Simulation summary

formula; symmetry; case; functional; remark; result; measured
(110)-oriented Ca₆AlSbO₂ surface; Fm-3m; alternative termination; r²SCAN; -; surface energy σ 1.21 J m-2; -
barium lutetium indium oxide BaLuInO₄; Pnma; -; HSE; -; theoretical VBM–CBM gap 4.40 eV; -
mercury lead phosphide HgPbP₁₄; Pnma; H interstitial; the study of a defect (r2SCAN, against HSE06's band edges); -; "E_f(H_i⁺, EF = E_VBM) 0.27 eV; E_form (mid-gap Fermi level, growth conditions favoring the defect) 1.28 eV"; -
CeN; Fm-3m; no spin; GGA-PBE; -; "crystallographic density Dx 7.95 g/cm³; E_coh 6.29 eV per atom; total DOS at the Fermi energy 1.43 per eV per atom"; "CeN (Fm-3m): cohesive energy = 293 kcal/mol (six-coordinate structure); CeN (cubic, Fm-3m): density = 7.89 g/cm³ (298 K)"
GaN grown at 900 °C (anion share 1) with Mg at a doping level of 10^17 cm⁻³; -; -; VASP (PBEsol with hybrid band edges); -; acceptor binding energy 0.529 eV; -
ZrRhBi; F-43m; (110) surface; r2SCAN+rVV10; -; "ionisation energy I at the semilocal level 4.23 eV; electron affinity at the semilocal level 3.08 eV"; -
CaY2Pd; Pnma; -; r²SCAN; -; enthalpy of formation -0.42 eV per atom; -
rock-salt LaO; Fm-3m; -; r²SCAN; -; "⟨γ⟩_Wulff 0.91 J m-2; proportion of the equilibrium particle surface occupied by the dominant facet type 67 %; flatness of the equilibrium crystal shape 1; elongation of the Wulff shape 1; formation energy of a 5 nm nanoparticle -2.925 eV per atom"; -
GaSb doped to 10^20.37 cm⁻³ with zinc, grown at 700 °C in 10^−1 bar of hydrogen with the anion chemical potential a fraction 0.8 of the way from the anion-poor to the anion-rich limit, and subsequently annealed at 400 °C; -; -; our DFT code (r2SCAN); in holes, at the solubility limit; log₁₀(doping limit/cm⁻³) 20.81; -
lutetium scandium gallium oxide Lu₅ScGa₁₀O₂₄; C2; -; r²SCAN; -; enthalpy of formation -2.73 eV per atom; -
Pt-on-Ir(111) slab (strain +2%, temperature 110 °C); -; -; RPBE adsorption energies and vibrations in a desorption rate by detailed balance; -; desorption T 307 K; -
InP with 1×10¹⁵ cm⁻³ Zn at +0.6% strain; -; -; VASP (r2SCAN); the next with an even envelope; splitting ΔE to the next level 27.8 meV; -